PBE0-D3(BJ)//ωB97X-D3(BJ) run on the gas-phase dissociation CH2=NH → HCNH + H, parent molecule: methanimine (remark: not checked against measurements) finished: bond dissociation energy at 0 K = 3.92 eV
PBE0-D3(BJ)//ωB97X-D3(BJ) run on the gas-phase dissociation CH2ClI → CH2I + Cl (remark: not checked against measurements) finished: bond dissociation energy at 0 K = 3.33 eV
B2GP-PLYP-D3(BJ)//ωB97X-D3(BJ) run on gas-phase dissociation SiMeBr2 → SiMeBr + Br (remark: not checked against measurements) finished: bond dissociation energy at 0 K = 2.70 eV
B2GP-PLYP-D3(BJ)//ωB97X-D3(BJ) run on gas-phase dissociation tBuOH → (CH3)2COH + CH3, parent molecule: tert-butanol (remark: not checked against measurements) finished: bond dissociation energy at 0 K = 3.50 eV